crystal & space group & system & functional & remark & result & experimental value \\
\hline
CsP4F13 & I-4, no. 82 & - & PBEsol & - & m_h* (harmonic average over directions) 3.785 m₀; elastic constant C11 9.05 GPa; elastic constant C12 7.94 GPa; elastic constant C13 5.72 GPa; elastic constant C33 11.56 GPa; elastic constant C44 3.03 GPa & - \\
TiSiC2 & P3m1, no. 156 & (0001) plane strained biaxially by +2% & PBEsol & - & m_h* (harmonic average over directions) 4.139 m₀; elastic strain energy 10.34 meV/atom; half-trace of the in-plane stress tensor (compression negative) 7.098 GPa & - \\
Mg2Hg3Te5 & Imm2, no. 44 & - & PBEsol & - & m_h* (harmonic average over directions) 0.101 m₀ & - \\
SrSc2HfO6 & Imm2, no. 44 & (001) plane strained biaxially by -1.5% & PBEsol & - & m_h* (harmonic average over directions) 1.094 m₀; elastic strain energy 4.045 meV/atom; half-trace of the in-plane stress tensor (compression negative) -3.544 GPa & - \\
NaMnBi & P4/nmm, no. 129 & - & PBE & - & m_h* (harmonic average over directions) 0.265 m₀; highest spin magnetic moment among all atomic sites 3.715 μB & ordered moment = 4.58 μB (PbFCl type, for Mn, extrapolated to 0 K) \\
defect chalcopyrite HgAl2Te4 & - & - & PBEsol & - & m_h* (harmonic average over directions) 0.239 m₀ & - \\
zinc-blende SiC & - & (111) plane strained biaxially by +3% & GLLB-SC & - & m_h* (harmonic average over directions) 0.513 m₀ & unstrained SiC (3C, F-43m): hole mass = 0.45 m_e \\
Al4P3As & Amm2, no. 38 & - & PBEsol & - & m_h* (harmonic average over directions) 0.305 m₀; Hill shear modulus 44.22 GPa; Hill-averaged Young's modulus 112.7 GPa; ν (Hill average) 0.274; theoretical Vickers hardness (H_v, empirical model) 6.677 GPa & - \\
ZnSn3O4 & P4mm & - & LDA & - & m_h* (harmonic average over directions) 0.965 m₀ & - \\
HfSi2O6 & C222, no. 21 & - & PBE & doubtful & m_h* (harmonic average over directions) 1.910 m₀ & - \\
Ba2TiSnO6 & P4/mmm & at 6 GPa & r2SCAN & doubtful & m_h* (harmonic average over directions) 1.439 m₀ & - \\
MgZnSi2N4 & P21, no. 4 & [100] axis strained uniaxially by +0.8% & PBEsol & doubtful & m_h* (harmonic average over directions) 1.276 m₀ & - \\